DFT results

diamond-cubic germanium, v_Ge–H_i complex, total spin moment of 0 μB in the -1 charge state and 1 μB in the -2 charge state
functional: HSE06
remark: the spin is unsure; from an extrapolated curve; such barriers missed their lab check, and real ones can be far lower
classical capture barrier from the configuration-coordinate curves (electron capture at charge -1): 0.21 eV

diamond cubic Si (Fd-3m), Sn on Si's site next to interstitial Si, net spin 0 μB at charge +2 and 1 μB at charge +1
functional: HSE06
remark: one charge is never the lowest (negative U); such barriers missed their lab check, and real ones can be far lower
classical capture barrier from the configuration-coordinate curves (hole capture at charge +1): 0.17 eV

β-silicon nitride, point defect Ag_i, total spin moment of 1 μB in the 0 charge state and 0 μB in the -1 charge state
functional: HSE06
remark: such barriers missed their lab check, and real ones can be far lower
classical capture barrier from the configuration-coordinate curves (electron capture at charge 0): 0.04 eV
Marcus capture barrier (electron capture at charge 0): 0.01 eV

monoclinic hafnium oxide (#14), point defect Br_O, at the O site with 3 Hf neighbors (average distance 2.08 Å), spin moment 0 μB in the +5 charge state and 1 μB in the +4 charge state
functional: HSE06
remark: it has rearranged away from the named sites; one charge is never the lowest (negative U); an unsure charge correction; the host also self-traps holes; such barriers missed their lab check, and real ones can be far lower
classical capture barrier from the configuration-coordinate curves (hole capture at charge +4): 0.41 eV

wurtzite GaN (P63mc), Li on Ga's site next to interstitial H, net spin 2 μB at charge +1 and 1 μB at charge 0
functional: HISS
remark: from an extrapolated curve; such barriers missed their lab check, and real ones can be far lower
classical capture barrier from the configuration-coordinate curves (electron capture at charge +1): 2.09 eV

α-quartz silica (#154), point defect Br_O, total spin moment of 0 μB in the +1 charge state and 1 μB in the 0 charge state
functional: HISS
remark: one vibration describes it poorly; such barriers missed their lab check, and real ones can be far lower
classical capture barrier from the configuration-coordinate curves (hole capture at charge 0): 2.49 eV

zircon-type hafnium silicate, point defect v_Si, total magnetic moment 4 μB for q = +2 and 3 μB for q = +1, metastable configuration at q = +1
functional: DD-r²SCAN
remark: the same atoms are lower as another defect; such barriers missed their lab check, and real ones can be far lower
classical capture barrier from the configuration-coordinate curves (hole capture at charge +1): 0.00 eV
Marcus capture barrier (hole capture at charge +1): 0.00 eV

IGZO (#10), point defect O_i, no cation disorder, net spin moment per supercell 1 μB in charge state -1 and 0 μB in charge state -2
functional: HISS
remark: one charge is never the lowest (negative U); such barriers missed their lab check, and real ones can be far lower
classical capture barrier from the configuration-coordinate curves (electron capture at charge -1): 0.07 eV
Marcus capture barrier (electron capture at charge -1): 0.03 eV
Marcus capture barrier (hole capture at charge -2): 0.15 eV

4H-silicon carbide (#186), point defect Ag_Si, Si_h site, net magnetic moment 3 μB when the charge is 0 and 2 μB when it is -1
functional: DD-r²SCAN
remark: the spin is unsure; from an extrapolated curve; such barriers missed their lab check, and real ones can be far lower
classical capture barrier from the configuration-coordinate curves (electron capture at charge 0): 2.12 eV

alpha-Al2O3 (R-3c), interstitial Ru, net spin 1 μB at charge +3 and 0 μB at charge +2, in a metastable form at charge +3
functional: HSE06
remark: such barriers missed their lab check, and real ones can be far lower
classical capture barrier from the configuration-coordinate curves (hole capture at charge +2): 0.10 eV
Marcus capture barrier (hole capture at charge +2): 0.09 eV

monoclinic zirconia (#14), point defect Te_O, at the O site with 3 Zr neighbors (average distance 2.09 Å), spin moment 0 μB in the +8 charge state and 1 μB in the +7 charge state
functional: r2SCAN
remark: it has rearranged away from the named sites; one charge is never the lowest (negative U); an unsure charge correction; one vibration describes it poorly; the host also self-traps holes; such barriers missed their lab check, and real ones can be far lower
classical capture barrier from the configuration-coordinate curves (hole capture at charge +7): 0.28 eV
Marcus capture barrier (hole capture at charge +7): 0.14 eV

bixbyite indium oxide (#206), point defect Cr_In, at the In site with 6 O neighbors (average distance 2.19 Å), spin moment 1 μB in the +2 charge state and 2 μB in the +1 charge state
functional: r2SCAN
remark: the host also self-traps holes; such barriers missed their lab check, and real ones can be far lower
classical capture barrier from the configuration-coordinate curves (hole capture at charge +1): 0.08 eV

HfZrO4 (Pc), vacancy of Zr, net spin 0 μB at charge -2 and 1 μB at charge -3, in a metastable form at charge -3
functional: HSE06
remark: a lower electronic state was found; one charge is never the lowest (negative U); one vibration describes it poorly; the host also self-traps holes; such barriers missed their lab check, and real ones can be far lower
classical capture barrier from the configuration-coordinate curves (hole capture at charge -3): 0.39 eV

rutile TiO2 (P42/mnm), Ag on Ti's site, net spin 1 μB at charge -2 and 0 μB at charge -3
functional: HSE06
remark: depends on the cell's size; such barriers missed their lab check, and real ones can be far lower
classical capture barrier from the configuration-coordinate curves (electron capture at charge -2): 0.21 eV
Marcus capture barrier (electron capture at charge -2): 0.19 eV

beta-gallium oxide, point defect N_O, 3-fold Ga-coordinated O site, mean distance 1.87 Å, total magnetic moment 1 μB for q = +2 and 0 μB for q = +1, metastable configuration for q = +2
functional: HSE06
remark: one charge would lose its carrier to a band; the host also self-traps holes; from an extrapolated curve; such barriers missed their lab check, and real ones can be far lower
classical capture barrier from the configuration-coordinate curves (hole capture at charge +1): 0.35 eV
Marcus capture barrier (hole capture at charge +1): 0.35 eV

zinc-blende SiGe (#216), point defect Mn_Si, chemically ordered alloy, total spin moment of 2 μ_B in the +1 charge state and 3 μ_B in the 0 charge state
functional: HSE06
remark: may be a broken-symmetry spin state; the carrier changes its orbital on the way; such barriers missed their lab check, and real ones can be far lower
classical capture barrier from the configuration-coordinate curves (hole capture at charge 0): 0.00 eV
Marcus capture barrier (hole capture at charge 0): 0.00 eV

CuAu-type InGaAs2, point defect Pt_Ga, total spin moment of 1 μB in the 0 charge state and 0 μB in the -1 charge state
functional: r2SCAN
remark: one charge would lose its carrier to a band; from an extrapolated curve; such barriers missed their lab check, and real ones can be far lower
classical capture barrier from the configuration-coordinate curves (hole capture at charge -1): 0.17 eV